Simulation summary

[r2SCAN ΔSCF on r2SCAN+rVV10 geometries] a-SiO2 (4.1 OH/nm²), surface Si atom (bonded to 3 O, and to O of the adsorbate; 1.3 Å below the adsorbate-free surface's top heavy atom) beside reacted acetone (inserted into a surface Si-O bond), surface coverage 0.69 nm⁻² (remark: its lab check passed, but had no case like this; one small patch, and a learned potential made the glass; the surface is metastable, as it has a lower form; other products may be lower): Si 2p3/2 BE (vs. E_vac of the adsorbate-free surface, one-point calibration to experiment) = 109.01 eV, Si 2p3/2 CLS relative to the substrate component = 0.15 eV, ΔBE_initial(Si 2p3/2) vs. substrate peak = 0.00 eV, final-state contribution to the Si 2p3/2 core-level shift relative to the substrate peak = 0.15 eV